Calculated properties

## Te$_2$O$_5$ (space group P2$_1$, #4)
DFT (r2SCAN) results
density: 5.62 g cm⁻³
decomposition energy ΔE$_d$ (compound minus competing phases): -9 meV/atom
energy of cohesion: 3.68 eV per atom
experiment: density 5.69 g/cm³

## BiIn$_2$Pt$_3$ (space group Cmcm, #63)
r²SCAN+rVV10 results
density: 13.63 g cm⁻³
decomposition energy ΔE$_d$ (compound minus competing phases): 10 meV/atom
energy of cohesion: 4.86 eV per atom
total density of states (TDOS) at E$_F$: 0.38 per eV per atom

## ThK$_2$O$_3$ (space group C2/c, #15)
DFT (r2SCAN) results
density: 5.33 g cm⁻³
decomposition energy ΔE$_d$ (compound minus competing phases): -85 meV/atom
energy of cohesion: 5.51 eV per atom
experiment: density 5.4 g/cm³ (monoclinic, Li2TiO3 type, experimental density)

## Ga$_3$Y$_5$ (space group C2/c, #15)
DFT (r2SCAN) results
density: 5.17 g cm⁻³
decomposition energy ΔE$_d$ (compound minus competing phases): 17 meV/atom
energy of cohesion: 4.24 eV per atom
total density of states (TDOS) at E$_F$: 0.65 per eV per atom

## MoZnN$_2$ (space group P6$_3$mc, #186)
DFT (r2SCAN) results
density: 7.49 g cm⁻³
decomposition energy ΔE$_d$ (compound minus competing phases): 8 meV/atom
energy of cohesion: 4.60 eV per atom

## Rb2Au3 (space group Immm)
DFT (r2SCAN) results
density: 8.68 g cm⁻³
decomposition energy ΔE$_d$ (compound minus competing phases): -23 meV/atom
energy of cohesion: 2.69 eV per atom
total density of states (TDOS) at E$_F$: 0.19 per eV per atom

## Ga$_3$Co$_2$Sc (space group Cmcm, #63)
r²SCAN+rVV10 results
density: 7.13 g cm⁻³
decomposition energy ΔE$_d$ (compound minus competing phases): 77 meV/atom
energy of cohesion: 4.24 eV per atom
total density of states (TDOS) at E$_F$: 0.47 per eV per atom

## ErVO3 (space group Pnma)
r²SCAN+U results
density: 8.05 g cm⁻³

## CuLaSrS$_3$ (space group Pnma, #62)
DFT (r2SCAN) results
density: 4.77 g cm⁻³
decomposition energy ΔE$_d$ (compound minus competing phases): -21 meV/atom
energy of cohesion: 5.06 eV per atom

## PtNi$_2$Y$_6$ (space group P$\bar{6}$2m, #189)
DFT (r2SCAN) results
density: 6.47 g cm⁻³
decomposition energy ΔE$_d$ (compound minus competing phases): 59 meV/atom
energy of cohesion: 4.86 eV per atom
total density of states (TDOS) at E$_F$: 1.01 per eV per atom

## TaTi$_7$N$_8$ (space group Fm$\bar{3}$m, #225)
DFT (PBEsol) results
density: 6.90 g cm⁻³
decomposition energy ΔE$_d$ (compound minus competing phases): 20 meV/atom
total density of states (TDOS) at E$_F$: 0.39 per eV per atom

## V$_{16}$Zn$_{15}$CaO$_{48}$ (space group P1, #1)
hybrid DFT (HSE06) results
density: 4.96 g cm⁻³
decomposition energy ΔE$_d$ (compound minus competing phases): 80 meV/atom

## Al$_2$CaSi$_6$O$_{16}$ (space group P1, #1)
DFT (r2SCAN) results
density: 2.45 g cm⁻³
decomposition energy ΔE$_d$ (compound minus competing phases): 43 meV/atom
energy of cohesion: 6.40 eV per atom

## Rh$_{48}$W$_{23}$Si (space group Pm, #6)
DFT (PBEsol) results
density: 15.09 g cm⁻³
decomposition energy ΔE$_d$ (compound minus competing phases): 16 meV/atom
total density of states (TDOS) at E$_F$: 0.43 per eV per atom

## K2HgO2 (space group I4/mmm)
r²SCAN+rVV10 results
density: 5.00 g cm⁻³
decomposition energy ΔE$_d$ (compound minus competing phases): -220 meV/atom
energy of cohesion: 2.88 eV per atom

## SnPdRh (space group Pnma, #62)
DFT (r2SCAN) results
density: 11.17 g cm⁻³
decomposition energy ΔE$_d$ (compound minus competing phases): -6 meV/atom
energy of cohesion: 4.70 eV per atom
total density of states (TDOS) at E$_F$: 0.58 per eV per atom

## In$_5$RhLa (space group P4/mmm, #123)
DFT (r2SCAN) results
density: 8.01 g cm⁻³
decomposition energy ΔE$_d$ (compound minus competing phases): -15 meV/atom
energy of cohesion: 3.63 eV per atom
total density of states (TDOS) at E$_F$: 0.33 per eV per atom

## Ga$_2$Mn$_3$O$_8$ (space group C2/m, #12)
DFT (r2SCAN) results
density: 4.88 g cm⁻³
decomposition energy ΔE$_d$ (compound minus competing phases): 19 meV/atom
energy of cohesion: 4.98 eV per atom

## Y2MnAl3 (space group R-3m)
DFT (r2SCAN) results
density: 4.32 g cm⁻³
decomposition energy ΔE$_d$ (compound minus competing phases): -26 meV/atom
energy of cohesion: 4.21 eV per atom
total density of states (TDOS) at E$_F$: 0.52 per eV per atom

## RuBaTeO$_6$ (space group P312, #149)
DFT (r2SCAN) results
density: 5.53 g cm⁻³
decomposition energy ΔE$_d$ (compound minus competing phases): -12 meV/atom
energy of cohesion: 4.78 eV per atom

## ZnCuLaAs$_2$ (space group P3m1, #156)
r²SCAN+rVV10 results
density: 6.64 g cm⁻³
decomposition energy ΔE$_d$ (compound minus competing phases): 7 meV/atom
energy of cohesion: 4.08 eV per atom

## TaSn$_7$O$_{16}$ (space group C2, #5)
r²SCANh results
density: 7.35 g cm⁻³
decomposition energy ΔE$_d$ (compound minus competing phases): 67 meV/atom

## MnPt4Zn3 (space group I4/mmm)
DFT (r2SCAN) results
density: 14.94 g cm⁻³
decomposition energy ΔE$_d$ (compound minus competing phases): 3 meV/atom
energy of cohesion: 4.46 eV per atom
total density of states (TDOS) at E$_F$: 0.21 per eV per atom

## W(N3)6 (space group P-3)
r²SCAN+rVV10 results
density: 2.68 g cm⁻³
decomposition energy ΔE$_d$ (compound minus competing phases): 672 meV/atom
energy of cohesion: 4.44 eV per atom